First-principles data

compound; system; theory; remark; result
Cl-terminated Si(100)-(2×1) (one Cl per dimer atom); one impact of a neutral 25 eV Cl atom, incident along the normal, on a line that passes 1.91 Å from Si 1.2 Å below the top and 0.14 Å from Si 2.5 Å below the top, slab at 0 K; r2SCAN molecular dynamics; "the slab is thin for this impact; one trajectory, not a mean"; "kinetic energy of the atoms that stay (at the run's end, after 563 fs) 3.25 eV; gain in potential energy (at the run's end, after 563 fs) 7.46 eV; energy carried off by the damping that stands for the surrounding solid (at the run's end, after 563 fs) 14.13 eV"
MoS2 monolayer; one impact of a neutral 25 eV Kr atom, incident along the normal, on a line that passes 1.44 Å from S at the top and 1.89 Å from S at the top, slab at 0 K; r2SCAN molecular dynamics; one trajectory, not a mean; "kinetic energy of the atoms that stay (at the run's end, after 404 fs) 5.33 eV; gain in potential energy (at the run's end, after 404 fs) 8.72 eV; energy carried off by the damping that stands for the surrounding solid (at the run's end, after 404 fs) 2.55 eV"
clean Ru(0001); one impact of a neutral 25 eV Ar atom, incident along the normal, aimed at a point 0.1 Å from the highest Ru atom, on a line that passes 0.10 Å from Ru at the top and 1.48 Å from Ru 2.0 Å below the top, slab at 0 K; r2SCAN molecular dynamics; one trajectory, not a mean; "kinetic energy of the atoms that stay (at the run's end, after 584 fs) 4.28 eV; gain in potential energy (at the run's end, after 584 fs) 5.79 eV; energy carried off by the damping that stands for the surrounding solid (at the run's end, after 584 fs) 8.09 eV"
Si3N4(0001) (β phase, OH coverage: 6.0 nm⁻², NH coverage: 6.0 nm⁻²); one impact of a neutral 50 eV Ar atom, incident along the normal, aimed at a point 0.1 Å from the highest Si atom, on a line that passes 0.96 Å from O 1.2 Å above the top and 1.84 Å from H 1.1 Å above the top, slab at 0 K; r2SCAN molecular dynamics; one trajectory, not a mean; "kinetic energy of the atoms that stay (at the run's end, after 254 fs) 8.59 eV; gain in potential energy (at the run's end, after 254 fs) 14.59 eV; energy carried off by the damping that stands for the surrounding solid (at the run's end, after 254 fs) 21.59 eV"
pristine MgO(100); one impact of a neutral 50 eV Ar atom, incident along the normal, aimed at a point 0.1 Å from the middle of the widest gap between the top atoms, on a line that passes 1.40 Å from O at the top and 1.45 Å from Mg at the top, slab at 0 K; r2SCAN molecular dynamics; "the total energy wasn't well conserved; one trajectory, not a mean"; "kinetic energy of the atoms that stay (at the run's end, after 525 fs) 11.05 eV; gain in potential energy (at the run's end, after 525 fs) 17.83 eV; energy carried off by the damping that stands for the surrounding solid (at the run's end, after 525 fs) 22.68 eV"
bare Si0.5Ge0.5(100), with buckled dimers (p(2×2)); one impact of a neutral 15 eV Ar atom, incident along the normal, on a line that passes 0.80 Å from Ge at the top and 1.81 Å from Ge 1.5 Å below the top, slab at 0 K; r2SCAN molecular dynamics; one trajectory, not a mean; "kinetic energy of the atoms that stay (at the run's end, after 547 fs) 2.66 eV; gain in potential energy (at the run's end, after 547 fs) 5.19 eV; energy carried off by the damping that stands for the surrounding solid (at the run's end, after 547 fs) 3.77 eV"
chlorinated monoclinic-phase HfO2(-111), 2.3 nm⁻² terminal Cl plus 6.9 nm⁻² bridging Cl; one impact of a neutral 25 eV Ar atom, incident along the normal, aimed at a point 0.1 Å from the highest Hf atom, on a line that passes 0.10 Å from Hf at the top and 1.27 Å from O 1.5 Å below the top, slab at 0 K; r2SCAN molecular dynamics; "the total energy wasn't well conserved; one trajectory, not a mean"; "kinetic energy of the atoms that stay (at the run's end, after 546 fs) 5.04 eV; gain in potential energy (at the run's end, after 546 fs) 4.84 eV; energy carried off by the damping that stands for the surrounding solid (at the run's end, after 546 fs) 6.53 eV"
bare amorphous Al2O3; one impact of a neutral 50 eV Ar atom, incident along the normal, on a line that passes 0.83 Å from O 1.5 Å below the top and 1.21 Å from Al 1.9 Å below the top, slab at 0 K; r2SCAN molecular dynamics; "one trajectory, not a mean; a learned potential made the glass"; "kinetic energy of the atoms that stay (at the run's end, after 307 fs) 12.49 eV; gain in potential energy (at the run's end, after 307 fs) 18.44 eV; energy carried off by the damping that stands for the surrounding solid (at the run's end, after 307 fs) 19.47 eV"